Computed values

With DFT-PBE, we obtain for KGdCr₂O₆ (space group P4/mmm, tetragonal) (-1.5% isotropic strain within the (001) plane) a density of states within about 0.2 eV of the Fermi level of 0.538 states/eV per atom, a spin polarisation near the Fermi level of 99.97 %, a largest spin moment on one atom of 6.792 μB, an energy relative to the unstrained cell of 5.209 meV/atom and a mean in-plane stress, positive in tension of -4.120 GPa.
Calculations on WIn₂B₂ (space group Imm2, orthorhombic) with DFT-PBEsol yield a volume of 15.4 Å³ per atom.
With DFT-PBE, we obtain for Mn4SeTe3 (space group P4mm) (+1% biaxial strain in the (001) plane, other dimensions held) a net moment of 0.00 μB per atom.
With DFT-HSE06, we obtain for YSc2InN4 (space group P4mm) a calculated smallest direct gap of 1.416 eV.